| Crystal | Case | Theory | Remark | Result |
|---|---|---|---|---|
| Cu substituting for Al at the Σ3 (112)[1-10] symmetric tilt grain boundary in CsCl-type RuAl | substituting on the most open Al site, one solute atom per 0.87 nm² | r2SCAN | not checked against measurements; the host has moments that may be an artifact; the solute has traded sites with a host atom; the solute relaxes over 1 Å off that site | segregation energy from a substitutional site in bulk RuAl (negative if bound) -1.09 eV |
| Mn substituting for Ru at the RuAl(110)/Ti-terminated TiN(111) coincidence interface | 1 solute per 1.64 nm², 13:21 surface unit cell match, twist angle 11.3°, TiN strain 1.7% and -1.2% | r2SCAN | not checked against measurements; an idealized interface, with no sites tried inside the TiN | segregation energy from a substitutional site in bulk RuAl (negative if bound) (most stable site) 0.11 eV |
| Si substituting for Ru at the metastable form of the coincidence interface of RuAl(110) with O-terminated α-quartz SiO2(0001) | solute in place of Ru, 0.6 Å away from the interface plane, areal density one solute per 1.26 nm², 10:6 cell matching, rotation angle 0°, SiO2 in-plane strains of 1.1% and -1% | r2SCAN | not checked against measurements; an idealized interface, with no sites tried inside the SiO2; the partner has distorted; the clean interface may be only metastable; may not be fully relaxed; the host has moments that may be an artifact; the interface was relaxed in a higher electronic state | segregation energy from a substitutional site in bulk RuAl (negative if bound) -2.07 eV |
| Si substituting for Al at the coincidence interface of RuAl(110) with Si-terminated 3C-SiC(111) | one solute atom per 1.64 nm², matched at 13:20 surface cells, rotated by 16.1°, SiC strained by 0.8% and -1.3% | RPBE | not checked against measurements; an idealized interface, with no sites tried inside the SiC | segregation energy from a substitutional site in bulk RuAl (negative if bound) (most stable site) -0.17 eV |